Simulation summary

Calculations on Sn2GeS3 (Cm) with HSE03 yield an atomic volume of 24.0 Å^3/atom. Calculations on CrB-type YGe (Cmcm, no. 63) (biaxially strained by +1.6% in the (001) plane) with GGA-PBEsol yield a D(E) averaged from about 0.2 eV below to about 0.2 eV above E$_F$ of 0.483 states/eV per atom, a Fermi velocity averaged over the Fermi surface of 4.672 10⁵ m/s, an energy relative to the unstrained structure of 6.108 meV atom⁻¹ and an avg. in-plane stress (+ = tension) of 2.772 GPa. With optB88-vdW, we obtain for CdNbPt$_2$ (P4/mmm, no. 123) a formation energy of -0.58 eV per atom. Calculations on Al7P2As3Bi2 (R3m) with HSE06 hybrid DFT yield a calculated band gap of 0.39 eV.